First-principles data

r2SCAN ΔSCF on r2SCAN+rVV10 geometries gives a surface Hf atom (bonded to 4 O, and to C of the adsorbate; 0.8 Å below the adsorbate-free surface's top heavy atom) beside reacted AlMe3 (split into C2H6Al (on Hf and O) and CH3 (on Hf)) on clean m-HfO₂(001) (at a coverage of 0.95/nm²) (remark: its lab check passed, but had no case like this; the surface is metastable, as it has a lower form; its calibration, in a metal, may not carry over; other products may be lower; less sure for a transition metal in a compound) a BE(Hf 4f7/2) relative to E_vac of the surface prior to adsorption (single-line experimental calibration) of 21.75 eV.

r2SCAN ΔSCF on r2SCAN+rVV10 geometries predicts that a Hf atom (in C4H9Cl2HfO; bonded to O and 2 Cl, and to 2 O of the surface) of the adsorbed product of the step O-HfCl3* + tBuOH → O-HfCl2(OtBu)* + HCl (earlier: HfCl4 binds at O-H and loses Cl as HCl) on α-cristobalite SiO2(101) with 4.9 single silanols per nm² (coverage 0.61 per nm²) (remark: its lab check passed, but had no case like this; its calibration, in a metal, may not carry over; the product may have lower forms; less sure for a transition metal in a compound) has a BE(Hf 4f7/2) relative to E_vac of the surface prior to adsorption (single-line experimental calibration) of 22.75 eV.